Simulation summary

Pmn21 Cu2ZnSiS4(010) on R-3m KPrS2(0001)
functional: r²SCAN+rVV10
work of separation: 0.192 J/m²
shortest distance across: 3.20 Å
interface dipole: 0.668 eV